{"formula": "B1 MgO", "case": "lead-on-magnesium substitution, +1 charge state, total spin 1/2, nearly octahedral (O_h) symmetry", "xc": "PBEsol on HSE06 geometries", "combined contribution of all magnesium atoms to the net spin magnetisation [electrons]": 0.05, "combined contribution of all oxygen atoms to the net spin magnetisation [electrons]": 0.69, "combined contribution of all lead atoms to the net spin magnetisation [electrons]": 0.26}